Compound & Case & Method & Remark & Adsorbate-induced vacuum level shift relative to the adsorbate-free surface [eV] \\
\hline
SiO2 (amorphous, 4.1 surface OH per nm²) & adsorbed product of the step O-H* + Si(OEt)4 → O-Si(OEt)3* + EtOH, surface concentration Γ = 0.69 nm⁻² & r²SCAN on r²SCAN+rVV10 geometries & one small patch, and a learned potential made the glass; the surface is metastable, as it has a lower form; the product may have lower forms & -0.32 \\
amorphous HfO2 with 6.7 OH per nm² & intact adsorbed SiCl4, coverage 0.84 per nm² & r²SCAN on r²SCAN+rVV10 geometries & one small patch, and a learned potential made the glass; at best metastable, as a reacted form is lower & 1.40 \\
amorphous Al2O3 with 7.2 OH per nm² & intact adsorbed AlMeCl2, coverage 0.90 per nm² & r²SCAN on r²SCAN+rVV10 geometries & one small patch, and a learned potential made the glass; the surface is metastable, as it has a lower form & 0.52 \\
H–Si(110) (one Si–H bond per top-layer atom) & reacted acetic acid (turned into C2H5O2 (with H from the slab, on Si)), surface concentration Γ = 0.80 nm⁻² & r²SCAN on r²SCAN+rVV10 geometries & other products may be lower & -0.19 \\